Calculated properties

## α-AlF₃(011̄2) (CN = 5 site), ligand transfer F* + GeCl4 → Cl* + GeFCl3, which hands Cl to a top Al atom (originally bonded to 5 F), 1.92 nm² surface cell
HSE06-D3(BJ)//r2SCAN+rVV10 results
remark: not checked against measurements
ΔE of the deepest bound state found vs. the separated reactants: -0.95 eV

## six-coordinated surface site of GaF₃(011̄2), ligand transfer F* + TiCl4 → Cl* + TiFCl3, which hands Cl to a top Ga atom (originally bonded to 6 F), 2.01 nm² surface cell
HSE06-D3(BJ)//r2SCAN+rVV10 results
remark: not checked against measurements
ΔE of the deepest bound state found vs. the separated reactants: -1.84 eV
energy of the separated products relative to the most strongly bound state found: 1.60 eV